Formula & Space group & System & Method & Remark & Result \\
\hline
SnGaZr4N2 & P-6m2 & - & optB88-vdW & - & density of states within about 0.4 eV of the Fermi level 0.420 states/eV per atom \\
CoW & P6_3/mmc & Ir substituting for Co, 1 of 18 replaced & PBEsol & - & density of states within about 0.4 eV of the Fermi level 0.908 states/eV per atom \\
ZnFeLa2C & P4/mmm & In substituting for Zn, 1 of 6 replaced & HSE06 & doubtful: the cells may be in different spin or electronic states, so their differences needn't come from the stated change & density of states within about 0.4 eV of the Fermi level 0.533 states/eV per atom; spin polarisation near the Fermi level 11.50 %; net spin moment of the cell 11.04 μB; largest spin moment on one atom 2.528 μB \\
In7Te & Fm-3m & - & optPBE-vdW & - & density of states within about 0.4 eV of the Fermi level 0.449 states/eV per atom \\